Computed values

With DFT-HSE06, we obtain for Pd9AgBi2 in P4/mmm (at 6 GPa) a DOS near EF (about ±0.4 eV) of 0.371 states/eV per atom.
Calculations on Ag₃Hf in P4/nmm, no. 129 with PET-MAD-S 1.6 (machine-learned potential) yield a GH of 30.74 GPa, a Young's modulus (Voigt–Reuss–Hill average) of 82.78 GPa, a C11 of 131.0 GPa, a C12 of 54.12 GPa, a C13 of 84.38 GPa and a C33 of 100.1 GPa.
With MACE-MPA-0 (machine-learned potential), we obtain for SnCo₂Sc in Pm3̄m, no. 221 a GH of 62.35 GPa, a Young's modulus (Voigt–Reuss–Hill average) of 160.8 GPa, a highest phonon frequency at q = 0 for the cell used in the calculation of 236.2 cm^-1, an E − E(Fm3̄m ordering) of 151.1 meV per atom, a Poisson's ratio νH in the Hill approximation of 0.290 and a longitudinal sound speed in the polycrystalline material of 5.198 km s⁻¹.
Calculations on CrSn₂Te₂F₂ in P4̄m2, no. 115 ((001) biaxial strain, ε = +3%) with PET-OMat-S (machine-learned potential) (remark: not the ground state) yield a cell volume per atom of 24.1 Å³ per atom.
Calculations on MgSrSi in Pnma, no. 62 (-1% [100] uniaxial strain) with revM11 (remark: doubtful) yield a calculated direct gap Eg,dir of 4.237 eV.
Calculations on WVB₄ in Pmmm, no. 47 with DFT-r2SCAN yield a cell volume per atom of 8.3 Å³ per atom.
With vdW-DF-cx+SOC, we obtain for Mn4Pd4Pt5 in I4/m a net spin moment of 1.30 Bohr magnetons per atom.
With DFT-r2SCAN, we obtain for ZnHgMgS₃ in Imm2, no. 44 a cell volume per atom of 22.6 Å³ per atom.
Calculations on AlIr₆Co in P4/mmm, no. 123 (with the lattice vectors of CoCu₆Al) with DFT-PBEsol yield an avg. NN distance rNN of 2.511 angstrom and a ⟨dNN⟩ (Ir site, 12-fold coordination) of 2.534 angstrom.
Calculations on TiWPt2Al4 in Pmm2 with DFT (LDA) (remark: doubtful: it includes the strain energy of another functional's geometry) yield an E_form of -0.47 eV atom⁻¹.
With DFT-HSE06, we obtain for UCs₂Se₄ in I4/mmm, no. 139 a softest optical mode frequency at q = 0 (negative if unstable) of 44.70 cm^-1.
With DFT-PBEsol, we obtain for InRhMg₂ in Cmcm, no. 63 a cell volume per atom of 17.4 Å³ per atom.
Calculations on Cd₆S₄SeTe in Cm, no. 8 with PET-OMat-S (machine-learned potential) yield a GH of 15.59 GPa, a Young's modulus (Voigt–Reuss–Hill average) of 42.13 GPa, a Poisson's ratio νH in the Hill approximation of 0.351, a longitudinal sound speed in the polycrystalline material of 3.715 km s⁻¹, a transverse wave speed cT in a polycrystalline solid of 1.778 km s⁻¹ and a Debye temperature from elastic constants of 195.3 K.
With DFT (LDA), we obtain for KBiSTe in R3m a softest optical mode frequency at q = 0 (negative if unstable) of 79.68 cm^-1.
Calculations on Au5Al in P4/mmm with DFT-PBEsol yield an E_form of -0.16 eV atom⁻¹.
With DFT-r2SCAN, we obtain for In₂Sc₂YN₅ in R3m, no. 160 (+0.75% [0001] uniaxial strain) a reciprocal of the direction-averaged inverse hole effective mass of 0.433 m_e, a strain energy per atom of 0.645 meV per atom and a uniaxial tensile stress (negative in compression) of 2.463 GPa.